- CoCu16Y7O32 in P1: r2SCAN+U bulk modulus 163 GPa
- nickeline (NiAs) in P6_3/mmc, (11-22) facet, ISPIN = 1: r2SCAN surface energy 0.95 J/m2
- ZnIrSr2 in Amm2: r2SCAN+rVV10 density 6.58 g/cm³, energy above competing phases 42 meV/atom, cohesive energy 3.55 eV/atom, states at Fermi level 0.44 per eV per atom
- VMn31N32 in I4/mmm: r2SCAN energy of formation -0.60 eV/atom
- ZnMg2SeS2 in Cmc2_1: r2SCAN volume 22.8 Å³/atom
- GaLa3SeBr2 in P4/mmm: r2SCAN+rVV10 energy of formation -1.68 eV/atom
- Cu6BaAs2 in P4/mmm: PBEsol volume 16.4 Å³/atom
- InRh2Te in P2_1/c, neutral In vacancy: r2SCAN change of the net moment by a vacancy 0.00 μB
- Ca27CrO9(O2)22 in I4mm: r2SCAN energy of formation -2.11 eV/atom
- Ni7O8 in Fm-3m: r2SCAN+U+rVV10 net moment 0.00 μB/atom
- InCu2BSe4 in C2, ISPIN = 1: r2SCAN volume 20.4 Å³/atom
- M-NbDyO4: r2SCAN energy of formation -3.48 eV/atom
- InNi2Gd2(0 6 1) surface in Cmmm: r2SCAN work function 3.36 eV
- ordered In0.5Ga0.5O in R-3m: r2SCAN density 7.12 g/cm³, energy above competing phases 49 meV/atom, cohesive energy 4.37 eV/atom, states at Fermi level 0.02 per eV per atom
- Bi4Sr10O3 in I4/mmm: r2SCAN+rVV10 density 5.94 g/cm³, energy above competing phases 78 meV/atom, cohesive energy 3.96 eV/atom, states at Fermi level 0.37 per eV per atom
- Hf2ON2 in P1: r2SCAN bulk modulus 226 GPa
- Ga2Sc3Ge3(0 1 0) surface in Cmcm: r2SCAN work function 4.51 eV
- Hg3Mo2O9 in P21/m: HSE06 computed band gap 3.68 eV
- Nb2SrO4 in Pbcm: r2SCANh computed least direct gap 2.19 eV, computed band gap with spin-orbit coupling 1.86 eV, density 6.02 g/cm³, energy above competing phases -34 meV/atom
- GaInAg2O4 in P-3m1: evGW0 from r2SCAN least direct gap by evGW0 3.13 eV
- ordered SrSe0.25S0.75 in C2/m: r2SCAN+rVV10 density 3.90 g/cm³, energy above competing phases 5 meV/atom, cohesive energy 4.92 eV/atom
- SnAg2SeS2(1 0 0) surface in Cmc2_1, atoms: as cut: HSE06, as a correction to r2SCAN+rVV10 ionisation energy by HSE06 5.44 eV, electron affinity by HSE06 4.29 eV
- Ti2O3 in C2/c: r2SCAN+U energy of formation -3.13 eV/atom; vs measured: Ti2O3 (R-3c): formation enthalpy = -367 kcal/mol (298 K)
- Sb2F7 in P2_1/m, F vacancy: the study of a defect in DD-RSH-CAM (on r2SCAN+rVV10's structures) defect's acceptor level by DD-RSH-CAM, above the valence-band top 4.97 eV, distance of the F vacancy's deepest level from a band edge, by DD-RSH-CAM 2.72 eV, F vacancy's donor level below the conduction-band bottom, by DD-RSH-CAM 2.72 eV